Simulation summary

## amorphous phase of In-Ga-Zn-O with 4:1:1 cation stoichiometry, O vacancy with one H 2.0 Å away (charge 0; as H on metal; the missing O was bonded to 3 In and 1 Zn; the metals nearest to the vacant site are In at 1.9 Å, Ga at 1.9 Å, In at 2.5 Å, In at 3.0 Å and Zn at 3.0 Å)
hybrid DFT (HSE06) results
remark: not checked against measurements; a learned potential made the glass; the structure isn't a minimum in HSE06; it may ionize in a larger cell
energy relative to the average of the two neighboring charge states (positive if this form is never stable): 1.85 eV

## amorphous In-Ga-Zn oxide (In:Ga:Zn = 2:1:2), O vacancy with one H 3.3 Å away (charge 0; as H on metal; the missing O was bonded to 1 In, 1 Ga and 1 Zn; the metals nearest to the vacant site are In at 1.7 Å, Zn at 2.1 Å, In at 2.2 Å, Ga at 3.4 Å and In at 3.5 Å)
hybrid DFT (HSE06) results
remark: not checked against measurements; a learned potential made the glass; a separate and much higher structure than the next lower charge's
energy relative to the average of the two neighboring charge states (positive if this form is never stable): 2.04 eV